{"formula": "4H-SiC", "sg": "P63mc", "case": "interstitial C next to interstitial O, net spin 0 μB at charge +2 and 1 μB at charge +1", "xc": "DD-r2SCAN + one-dimensional multiphonon theory with HSE06 coupling", "remark": "from an extrapolated curve; other routes probably dominate; such values missed their lab check badly, and real capture can be far faster", "direct MPE electron capture cross section at room temperature (initial charge +2) [cm²]": 1.9e-24}
{"formula": "splitting of surface-bound N2H4 into surface-bound NH2NH and H on the rhodium (211) surface already carrying 1.7 cyclopentadienyl ligands per square nanometer", "case": "simulation cell of 1.78 nm² in the surface plane", "xc": "harmonic transition-state theory on RPBE//rev-vdW-DF2", "remark": "the search may have missed a lower arrangement of the layer", "base-10 logarithm of the forward reaction rate constant in s⁻¹ at 200 °C": 6.7, "base-10 logarithm of the forward reaction rate constant in s⁻¹ at 300 °C": 7.8, "base-10 logarithm of the forward reaction rate constant in s⁻¹ at 400 °C": 8.6, "lg(k_rev/s⁻¹) at 300 °C, site-normalised, unit coverages": 1.8}